First-principles data

Y on La's site next to Zr on La's site in hexagonal La2O3 (space group P-3m1) (in its lowest form at each charge) was studied in DD-r2SCAN (remark: not checked against measurements), where its lowest principal value of the elastic dipole (positive if it expands the crystal) (charge -1, Fermi level at the valence band top) equals -12.3 eV, its middle principal value of the elastic dipole (positive if it expands the crystal) (charge -1, Fermi level at the valence band top) equals -4.6 eV and its highest principal value of the elastic dipole (positive if it expands the crystal) (charge -1, Fermi level at the valence band top) equals -3.1 eV.